Relaxed structures from a DFT study of interstitial H at the (-111) twin boundary in monoclinic HfO2

They can include metastable forms and reference structures, such as a clean host or a free molecule. Learned potentials proposed many of the starting structures, and made any amorphous part.

A periodic cell (HHf120O240, charge -1), relaxed in r2SCAN:
361
Lattice="10.2331 -6.5272 0 9.9524 6.5272 0 3.0351 1.2752 31.4417" pbc="T T T"
O 1.425 0.787 0.104
O 8.153 0.784 0.1
O 14.883 0.787 0.102
O 9.788 -2.655 0.333
O 6.282 3.875 0.33
O 13.014 3.874 0.332
O 6.043 -0.496 0.53
O 12.773 -0.496 0.529
O 9.269 6.032 0.528
Hf 9.723 -4.861 0.585
Hf 6.217 1.664 0.579
Hf 12.951 1.665 0.579
Hf 8.052 -1.303 0.795
Hf 14.782 -1.302 0.794
Hf 11.277 5.225 0.795
Hf 4.841 -1.995 1.193
Hf 11.571 -1.996 1.188
Hf 8.065 4.533 1.183
O 6.762 -2.862 1.295
O 13.491 -2.863 1.295
Hf 3.04 1.622 1.307
Hf 9.77 1.621 1.3
Hf 16.498 1.623 1.309
O 9.987 3.664 1.296
O 3.254 -0.539 1.642
O 9.982 -0.538 1.639
O 16.712 -0.537 1.638
O 11.289 -4.012 1.894
O 7.783 2.515 1.881
O 14.513 2.515 1.892
O 8.507 -4.824 2.212
O 5 1.7 2.205
O 11.733 1.699 2.202
O 7.776 -0.857 2.854
O 14.506 -0.853 2.85
O 11.001 5.676 2.852
O 4.999 -1.69 3.236
O 11.726 -1.69 3.231
O 8.22 4.838 3.229
O 2.802 1.411 3.479
O 9.532 1.41 3.471
O 16.26 1.412 3.479
Hf 2.983 -0.776 3.767
Hf 9.711 -0.776 3.762
Hf 16.443 -0.777 3.762
O 9.555 -2.814 3.892
O 6.043 3.711 3.874
O 12.781 3.711 3.884
Hf 11.503 -3.729 4.04
Hf 7.996 2.791 4.019
Hf 14.731 2.795 4.04
Hf 8.26 -4.375 4.214
Hf 11.492 2.146 4.196
Hf 4.75 2.151 4.204
O 10.209 -5.259 4.38
O 6.698 1.265 4.368
O 13.436 1.263 4.375
Hf 6.515 -0.767 4.465
Hf 13.246 -0.772 4.459
Hf 9.738 5.766 4.459
O 6.75 -2.959 4.776
O 13.468 -2.959 4.776
O 9.979 3.569 4.754
O 4.523 0.124 4.972
O 11.254 0.124 4.962
O 17.983 0.126 4.967
O 8.437 -0.657 5.355
O 15.169 -0.672 5.353
O 11.662 5.863 5.356
O 11.29 -3.282 6.035
O 14.523 3.246 6.029
O 7.79 3.251 5.996
O 8.495 -4.1 6.403
O 4.976 2.421 6.385
O 11.723 2.421 6.381
O 6.267 -0.999 6.613
O 12.993 -0.991 6.606
O 9.491 5.534 6.605
Hf 6.508 -3.188 6.929
Hf 13.216 -3.188 6.935
Hf 9.751 3.339 6.877
O 2.809 1.302 7.046
O 9.541 1.308 7.029
O 16.267 1.303 7.025
Hf 4.751 0.408 7.178
Hf 11.488 0.411 7.166
Hf 18.216 0.417 7.182
Hf 8.242 -0.25 7.361
Hf 14.967 -0.247 7.357
Hf 11.462 6.272 7.368
O 3.461 -1.146 7.483
O 10.186 -1.14 7.479
O 16.917 -1.144 7.485
Hf 10.001 -3.173 7.629
Hf 6.473 3.348 7.564
Hf 13.225 3.349 7.613
O 10.245 -5.37 7.922
O 6.728 1.156 7.902
O 13.464 1.162 7.916
O 8.018 -2.261 8.139
O 14.735 -2.26 8.116
O 11.238 4.253 8.111
O 8.428 3.441 8.429
O 11.933 -3.072 8.519
O 15.166 3.443 8.508
O 4.554 0.817 9.18
O 11.296 0.812 9.159
O 18.009 0.85 9.163
O 15.202 0.035 9.538
O 1.754 0.015 9.555
O 8.471 0.046 9.559
O 6.251 3.115 9.7
O 9.756 -3.416 9.773
O 12.979 3.132 9.752
Hf 6.458 0.918 10.061
Hf 13.226 0.929 10.076
Hf 19.968 0.946 10.079
O 9.516 5.423 10.114
O 6.305 -1.108 10.17
O 13.031 -1.104 10.191
Hf 8.249 -1.987 10.344
Hf 14.969 -1.983 10.323
Hf 11.47 4.535 10.334
Hf 8.201 3.857 10.356
Hf 14.956 3.872 10.513
O 13.699 -3.551 10.631
Hf 11.734 -2.673 10.56
O 10.15 2.975 10.574
Hf 10.027 0.931 10.748
O 16.922 2.975 10.654
Hf 16.721 0.939 10.761
Hf 3.256 0.956 10.803
O 16.915 -1.266 11.02
O 13.452 5.294 11.049
O 10.208 -1.257 11.058
O 11.525 -4.699 11.304
O 8.002 1.903 11.284
O 14.733 1.859 11.288
O 11.933 1.061 11.643
O 18.665 0.924 11.654
O 5.249 1.067 11.684
H 8.719 5.368 12.052
O 8.019 -1.533 12.334
O 14.736 -1.541 12.324
O 11.272 4.947 12.325
O 8.58 4.484 12.465
O 11.943 -2.364 12.68
O 15.187 4.189 12.656
O 3.06 0.723 12.913
O 9.751 0.69 12.866
O 16.474 0.716 12.898
Hf 9.982 -1.494 13.244
O 6.381 3.08 13.246
O 12.973 3.053 13.218
Hf 13.24 5.09 13.201
O 9.758 -3.527 13.25
Hf 16.628 -1.399 13.263
Hf 8.165 2.074 13.325
Hf 14.888 2.199 13.464
Hf 11.695 -4.398 13.623
Hf 18.427 1.446 13.702
Hf 4.968 1.502 13.737
Hf 11.689 1.476 13.703
O 20.346 0.564 13.832
Hf 13.474 -1.48 13.945
O 13.643 0.645 13.871
Hf 6.804 -1.531 13.968
O 7.006 0.654 14.008
Hf 10.107 5.045 14.025
O 13.594 -3.615 14.127
O 16.789 2.854 14.139
O 9.863 2.858 14.16
O 11.562 -0.577 14.422
O 18.297 -0.68 14.461
O 4.875 -0.598 14.467
O 8.703 -1.251 14.81
O 15.401 -1.187 14.798
O 12.002 5.368 14.782
O 14.642 2.889 15.523
O 18.617 2.238 15.578
O 5.157 2.285 15.587
O 11.812 2.332 15.553
O 11.335 -3.047 15.715
O 7.899 3.366 15.914
O 6.72 -1.907 16.144
O 13.468 -1.834 16.134
O 10.036 4.697 16.136
Hf 13.349 -4.028 16.324
O 16.79 0.419 16.276
O 10.037 0.463 16.264
Hf 9.893 2.546 16.439
Hf 16.684 2.465 16.382
Hf 11.519 -1.025 16.589
Hf 18.295 -1.04 16.608
O 3.52 0.463 16.615
Hf 4.859 -0.963 16.659
Hf 11.522 6.241 16.692
Hf 8.245 -0.456 16.81
Hf 14.952 -0.453 16.821
O 6.317 0.418 17.014
O 12.976 0.423 16.974
O 19.739 0.418 17.02
Hf 13.181 2.468 17.026
Hf 9.997 -4.046 17.05
Hf 6.432 2.496 17.114
O 12.983 4.598 17.302
O 9.678 -1.863 17.393
O 16.404 -1.85 17.405
O 15.111 1.621 17.645
O 11.9 -4.789 17.699
O 8.378 1.595 17.653
O 14.678 -3.938 18.019
O 11.152 2.604 18.004
O 17.901 2.595 17.994
O 11.877 -1.583 18.569
O 8.389 4.925 18.58
O 15.124 4.945 18.592
O 14.668 -0.738 18.949
O 11.215 5.797 18.926
O 7.956 -0.758 18.956
O 13.367 2.686 19.219
O 10.134 -3.823 19.255
O 6.661 2.708 19.271
Hf 9.921 -1.653 19.521
Hf 16.657 -1.642 19.529
Hf 13.145 4.88 19.466
O 3.404 0.394 19.648
O 10.131 0.401 19.589
O 16.859 0.403 19.582
Hf 11.671 -5.248 19.755
Hf 8.167 1.288 19.768
Hf 14.887 1.297 19.756
Hf 4.656 1.974 19.928
Hf 11.402 1.964 19.943
Hf 18.132 1.967 19.937
O 12.95 -3.688 20.187
Hf 6.432 -1.654 20.195
Hf 13.153 -1.66 20.173
O 9.45 2.836 20.165
O 16.179 2.833 20.152
Hf 9.679 4.881 20.158
O 6.192 0.528 20.501
O 12.919 0.53 20.5
O 19.653 0.522 20.489
O 8.408 -2.544 20.743
O 15.141 -2.53 20.736
O 11.644 3.984 20.716
O 11.216 -1.715 21.094
O 17.961 -1.708 21.09
O 14.433 4.781 21.078
O 8.373 0.804 21.762
O 15.102 0.811 21.756
O 21.822 0.828 21.772
O 11.171 1.658 22.131
O 17.903 1.656 22.13
O 4.449 1.665 22.155
O 6.66 -1.44 22.349
O 13.391 -1.441 22.345
O 9.9 5.087 22.338
Hf 13.152 0.743 22.638
Hf 19.885 0.747 22.637
Hf 6.418 0.753 22.639
O 10.121 -3.738 22.742
O 6.626 2.791 22.732
O 13.346 2.782 22.739
Hf 8.168 -2.852 22.906
Hf 14.897 -2.849 22.901
Hf 11.394 3.678 22.897
Hf 11.42 -2.196 23.071
Hf 7.922 4.334 23.062
Hf 14.639 4.332 23.058
O 9.464 -1.305 23.268
O 16.199 -1.304 23.259
Hf 2.93 0.742 23.334
Hf 9.659 0.738 23.336
Hf 16.39 0.737 23.331
O 12.69 5.224 23.256
O 9.426 2.927 23.643
O 16.152 2.925 23.643
O 12.927 -3.597 23.651
O 4.917 -0.187 23.862
O 11.645 -0.182 23.862
O 18.378 -0.183 23.862
O 7.71 0.687 24.236
O 14.441 0.678 24.233
O 21.165 0.683 24.241
O 15.1 -3.327 24.901
O 11.594 3.2 24.897
O 18.322 3.194 24.902
O 11.182 -2.509 25.263
O 7.68 4.017 25.26
O 14.406 4.015 25.26
O 3.169 0.956 25.494
O 9.897 0.955 25.493
O 16.626 0.954 25.491
Hf 13.16 -3.39 25.804
O 6.648 -1.354 25.824
O 13.375 -1.353 25.825
Hf 9.654 3.138 25.801
Hf 16.381 3.136 25.801
O 9.872 5.174 25.826
Hf 11.414 -0.487 26.021
Hf 18.143 -0.488 26.018
Hf 14.638 6.039 26.017
Hf 7.923 0.194 26.209
Hf 14.653 0.194 26.208
Hf 21.381 0.195 26.211
O 5.954 1.071 26.411
O 12.683 1.072 26.409
O 19.411 1.071 26.415
Hf 9.664 -3.408 26.461
Hf 6.161 3.12 26.458
Hf 12.888 3.121 26.457
O 9.439 -1.22 26.736
O 16.168 -1.22 26.735
O 12.664 5.307 26.735
O 11.639 -4.306 27.043
O 8.134 2.221 27.041
O 14.862 2.22 27.04
O 14.431 -3.449 27.421
O 10.926 3.077 27.418
O 17.654 3.078 27.42
O 11.66 -1.163 27.96
O 18.388 -1.164 27.96
O 14.884 5.363 27.959
O 7.711 -0.13 28.358
O 14.439 -0.132 28.357
O 10.936 6.396 28.36
O 9.903 -3.202 28.598
O 6.398 3.326 28.598
O 13.126 3.325 28.596
Hf 9.622 -1.021 28.893
Hf 16.35 -1.021 28.892
Hf 12.847 5.506 28.893
O 3.104 1.047 28.98
O 9.832 1.047 28.979
O 16.56 1.047 28.979
Hf 7.838 1.908 29.17
Hf 14.568 1.907 29.169
Hf 21.297 1.908 29.173
Hf 14.77 -4.027 29.385
Hf 11.266 2.499 29.382
Hf 17.995 2.5 29.383
Hf 12.888 -1.065 29.552
Hf 9.382 5.463 29.551
Hf 16.112 5.463 29.55
O 6.007 1.008 29.704
O 12.736 1.008 29.703
O 19.465 1.008 29.706
O 12.817 -3.224 29.841
O 9.312 3.303 29.839
O 16.041 3.303 29.839
O 8.186 -1.865 30.163
O 14.915 -1.861 30.167
O 11.411 4.664 30.168
O 10.94 -0.863 30.379
O 17.668 -0.862 30.378
O 14.165 5.664 30.379
O 7.344 2.69 31.182
O 14.075 2.689 31.18
O 20.803 2.691 31.186

A periodic cell (HHf120O240, charge -1), relaxed in r2SCAN:
361
Lattice="10.2331 -6.5272 0 9.9524 6.5272 0 3.0351 1.2752 31.4417" pbc="T T T"
O 1.692 0.74 0.096
O 8.42 0.74 0.097
O 15.148 0.74 0.098
O 10.065 -2.696 0.321
O 6.559 3.831 0.322
O 13.29 3.831 0.322
O 6.308 -0.542 0.523
O 13.036 -0.542 0.522
O 9.533 5.985 0.523
Hf 9.988 -4.908 0.584
Hf 6.483 1.619 0.583
Hf 13.212 1.62 0.585
Hf 8.318 -1.347 0.793
Hf 15.046 -1.347 0.794
Hf 11.542 5.18 0.795
Hf 5.105 -2.035 1.204
Hf 11.833 -2.035 1.203
Hf 8.329 4.492 1.203
O 7.025 -2.907 1.286
O 13.753 -2.906 1.286
Hf 3.305 1.578 1.307
Hf 10.034 1.579 1.309
Hf 16.762 1.578 1.31
O 10.249 3.621 1.287
O 3.516 -0.583 1.64
O 10.244 -0.583 1.64
O 16.973 -0.583 1.64
O 11.553 -4.057 1.886
O 8.049 2.47 1.886
O 14.778 2.471 1.889
O 8.77 -4.867 2.205
O 5.265 1.659 2.204
O 11.994 1.66 2.206
O 8.035 -0.9 2.847
O 14.763 -0.899 2.847
O 11.259 5.628 2.848
O 5.258 -1.735 3.236
O 11.986 -1.735 3.235
O 8.483 4.791 3.236
O 3.065 1.368 3.474
O 9.793 1.369 3.475
O 16.522 1.368 3.475
Hf 3.241 -0.82 3.77
Hf 9.97 -0.82 3.768
Hf 16.698 -0.821 3.769
O 9.814 -2.86 3.881
O 6.31 3.666 3.881
O 13.039 3.667 3.883
Hf 11.762 -3.778 4.041
Hf 8.259 2.749 4.042
Hf 14.987 2.75 4.045
Hf 8.518 -4.419 4.215
Hf 5.015 2.106 4.213
Hf 11.744 2.107 4.215
O 10.467 -5.307 4.374
O 6.963 1.22 4.373
O 13.692 1.22 4.376
Hf 6.775 -0.812 4.467
Hf 13.503 -0.811 4.466
Hf 10 5.716 4.467
O 7.004 -3.003 4.774
O 13.734 -3.003 4.771
O 10.231 3.524 4.773
O 4.784 0.08 4.965
O 11.513 0.081 4.964
O 18.242 0.08 4.963
O 1.968 -0.706 5.353
O 8.696 -0.707 5.352
O 15.424 -0.71 5.351
O 11.551 -3.324 6.022
O 8.048 3.202 6.024
O 14.774 3.203 6.028
O 8.749 -4.148 6.392
O 5.246 2.377 6.389
O 11.976 2.379 6.393
O 6.524 -1.037 6.609
O 13.253 -1.035 6.608
O 9.75 5.489 6.609
Hf 6.754 -3.233 6.934
Hf 13.488 -3.234 6.923
Hf 9.986 3.295 6.927
O 3.066 1.259 7.033
O 9.793 1.261 7.028
O 16.521 1.258 7.025
Hf 5.013 0.369 7.183
Hf 11.74 0.371 7.182
Hf 18.469 0.369 7.178
Hf 1.769 -0.297 7.368
Hf 8.494 -0.293 7.365
Hf 15.223 -0.295 7.367
O 3.716 -1.188 7.478
O 10.441 -1.186 7.476
O 17.171 -1.188 7.474
Hf 10.252 -3.219 7.611
Hf 6.749 3.307 7.612
Hf 13.482 3.307 7.623
O 10.497 -5.413 7.914
O 6.989 1.115 7.916
O 13.718 1.114 7.921
O 8.268 -2.308 8.123
O 14.997 -2.313 8.118
O 11.496 4.214 8.127
O 12.191 -3.118 8.494
O 8.687 3.409 8.498
O 15.417 3.399 8.508
O 4.81 0.781 9.168
O 11.532 0.786 9.163
O 18.263 0.789 9.158
O 2.009 -0.021 9.544
O 8.726 -0.011 9.542
O 15.462 -0.025 9.536
O 10.01 -3.443 9.744
O 6.507 3.078 9.746
O 13.239 3.079 9.76
Hf 6.742 0.885 10.075
Hf 13.472 0.887 10.078
Hf 20.196 0.887 10.07
O 6.548 -1.151 10.163
O 13.28 -1.147 10.168
O 9.784 5.381 10.164
Hf 8.492 -2.031 10.324
Hf 15.226 -2.039 10.324
Hf 11.725 4.493 10.336
Hf 11.979 -2.694 10.502
Hf 8.479 3.838 10.507
Hf 15.207 3.823 10.539
O 13.931 -3.599 10.619
O 10.427 2.938 10.622
O 17.164 2.934 10.634
Hf 3.518 0.893 10.773
Hf 10.243 0.906 10.77
Hf 16.971 0.901 10.767
O 10.457 -1.287 11.048
O 17.19 -1.291 11.044
O 13.682 5.232 11.065
O 11.757 -4.722 11.28
O 8.256 1.817 11.297
O 14.992 1.781 11.299
O 12.172 1.01 11.639
O 18.916 0.982 11.64
O 5.463 0.984 11.653
O 8.259 -1.566 12.305
O 15.007 -1.612 12.307
O 11.505 4.908 12.331
O 12.202 -2.413 12.637
O 8.713 4.154 12.649
O 15.415 4.118 12.659
O 3.265 0.649 12.892
O 10.005 0.666 12.9
O 16.75 0.652 12.886
O 9.994 -3.537 13.209
Hf 10.213 -1.502 13.21
Hf 16.958 -1.496 13.207
O 6.513 2.999 13.215
Hf 13.465 5.008 13.237
O 13.242 2.968 13.276
Hf 11.935 -4.413 13.428
Hf 8.433 2.151 13.449
Hf 15.15 2.056 13.504
Hf 5.229 1.424 13.679
Hf 11.94 1.411 13.679
Hf 18.677 1.43 13.677
O 13.838 0.507 13.805
Hf 13.745 -1.566 13.905
Hf 7.03 -1.528 13.92
O 7.213 0.6 13.911
O 20.619 0.563 13.863
Hf 10.269 4.992 13.937
O 13.82 -3.742 14.127
O 17.014 2.844 14.107
O 10.316 2.81 14.155
O 5.117 -0.634 14.422
O 11.793 -0.738 14.475
O 18.526 -0.691 14.497
O 8.949 -1.259 14.777
O 15.677 -1.253 14.78
O 12.172 5.277 14.81
O 11.681 -3.781 15.496
O 5.411 2.229 15.578
O 12.157 2.193 15.591
O 18.817 2.186 15.587
O 8.19 2.896 15.554
O 14.814 3.471 15.761
O 7.028 -1.92 16.143
O 13.632 -1.916 16.09
O 10.215 4.608 16.148
Hf 16.743 2.413 16.208
O 3.606 0.391 16.278
O 10.327 0.417 16.255
Hf 13.731 -4.07 16.359
Hf 10.219 2.472 16.369
Hf 5.087 -1.07 16.592
Hf 18.565 -1.016 16.635
Hf 11.875 -0.905 16.631
Hf 15.276 -0.359 16.626
O 17.207 0.418 16.637
Hf 8.511 -0.5 16.74
Hf 11.747 6.033 16.796
Hf 10.276 -4.116 16.966
O 6.565 0.354 16.973
O 20.025 0.379 17.044
Hf 6.753 2.417 17.033
O 13.291 0.41 17.071
Hf 13.485 2.493 17.051
O 10.026 -1.957 17.289
O 16.751 -1.974 17.29
O 13.164 4.634 17.408
O 8.669 1.564 17.643
O 12.185 -4.939 17.655
O 15.373 1.708 17.68
O 4.711 2.552 17.994
O 11.433 2.573 18.001
O 18.075 2.672 18.006
H 8.091 -2.891 18.081
O 12.172 -1.661 18.555
O 8.668 4.872 18.578
O 15.372 4.894 18.582
O 8.241 -0.896 18.872
O 15.003 -0.778 18.917
O 11.445 5.737 18.959
O 10.373 -3.908 19.189
O 6.928 2.64 19.226
O 13.629 2.665 19.264
Hf 16.925 -1.699 19.449
Hf 10.238 -1.722 19.49
O 10.409 0.332 19.537
Hf 13.412 4.838 19.528
O 3.674 0.357 19.585
O 17.165 0.367 19.592
Hf 11.94 -5.28 19.745
Hf 8.447 1.226 19.727
Hf 15.168 1.238 19.72
Hf 4.951 1.916 19.92
Hf 11.677 1.916 19.927
Hf 18.408 1.884 20.031
Hf 13.474 -1.698 20.144
O 13.226 -3.739 20.153
Hf 6.69 -1.71 20.188
O 9.713 2.765 20.157
O 16.456 2.785 20.193
Hf 9.924 4.811 20.182
O 6.486 0.465 20.467
O 13.197 0.466 20.467
O 19.929 0.472 20.514
O 8.702 -2.591 20.727
O 15.425 -2.595 20.701
O 11.894 3.93 20.733
O 11.504 -1.778 21.065
O 7.977 4.753 21.068
O 14.713 4.769 21.099
O 8.658 0.735 21.735
O 15.377 0.763 21.745
O 11.88 7.277 21.751
O 4.73 1.601 22.114
O 11.453 1.6 22.113
O 18.184 1.611 22.131
O 6.943 -1.496 22.343
O 13.678 -1.498 22.317
O 10.159 5.03 22.344
Hf 6.71 0.691 22.624
Hf 13.437 0.691 22.618
O 10.405 -3.794 22.718
Hf 20.177 0.688 22.653
O 6.901 2.73 22.717
O 13.623 2.733 22.729
Hf 8.453 -2.891 22.907
Hf 15.178 -2.909 22.885
Hf 11.67 3.619 22.901
Hf 11.709 -2.251 23.052
Hf 8.189 4.281 23.051
Hf 14.922 4.274 23.075
O 16.47 -1.361 23.246
O 9.752 -1.36 23.253
Hf 3.22 0.682 23.325
Hf 9.941 0.685 23.32
Hf 16.652 0.681 23.329
O 12.964 5.166 23.26
O 13.211 -3.656 23.627
O 9.7 2.867 23.629
O 16.431 2.871 23.64
O 5.197 -0.235 23.849
O 11.929 -0.239 23.841
O 18.647 -0.231 23.848
O 7.991 0.625 24.218
O 14.715 0.62 24.222
O 21.456 0.631 24.233
O 15.378 -3.384 24.882
O 11.871 3.139 24.892
O 18.604 3.141 24.891
O 11.462 -2.566 25.243
O 7.955 3.966 25.245
O 14.682 3.965 25.253
O 3.45 0.9 25.483
O 10.175 0.898 25.477
O 16.898 0.899 25.484
Hf 13.44 -3.447 25.793
O 6.925 -1.408 25.811
O 13.653 -1.409 25.814
Hf 9.931 3.082 25.794
Hf 16.662 3.08 25.801
O 10.149 5.121 25.812
Hf 11.692 -0.544 26.009
Hf 18.42 -0.542 26.013
Hf 14.917 5.986 26.017
Hf 8.203 0.141 26.202
Hf 14.928 0.14 26.208
Hf 11.428 6.667 26.213
O 6.234 1.018 26.393
O 12.959 1.016 26.394
O 19.689 1.017 26.396
Hf 6.438 3.066 26.449
Hf 9.947 -3.462 26.455
Hf 13.163 3.064 26.457
O 9.716 -1.275 26.723
O 16.443 -1.275 26.725
O 12.94 5.253 26.729
O 11.916 -4.358 27.03
O 8.411 2.169 27.026
O 15.137 2.169 27.032
O 14.709 -3.51 27.404
O 11.202 3.019 27.408
O 17.934 3.018 27.408
O 11.935 -1.212 27.949
O 18.664 -1.212 27.951
O 15.161 5.314 27.952
O 7.985 -0.179 28.344
O 14.712 -0.18 28.347
O 11.208 6.348 28.35
O 10.181 -3.255 28.586
O 6.675 3.272 28.583
O 13.402 3.272 28.588
Hf 9.897 -1.07 28.884
Hf 16.625 -1.071 28.885
Hf 13.121 5.456 28.889
O 3.375 0.997 28.973
O 10.102 0.998 28.974
O 16.831 0.998 28.974
Hf 8.111 1.859 29.17
Hf 14.84 1.859 29.174
Hf 21.569 1.859 29.174
Hf 4.81 2.452 29.381
Hf 11.538 2.451 29.383
Hf 18.267 2.452 29.383
Hf 13.16 -1.115 29.548
Hf 9.656 5.412 29.55
Hf 16.387 5.412 29.549
O 6.28 0.958 29.697
O 13.008 0.958 29.699
O 19.736 0.958 29.7
O 13.085 -3.274 29.833
O 9.58 3.254 29.833
O 16.309 3.253 29.834
O 8.457 -1.927 30.133
O 15.185 -1.929 30.132
O 11.681 4.6 30.138
O 11.211 -0.913 30.372
O 17.939 -0.914 30.373
O 14.437 5.614 30.374
O 11.116 -3.883 31.18
O 7.611 2.644 31.178
O 14.34 2.645 31.18
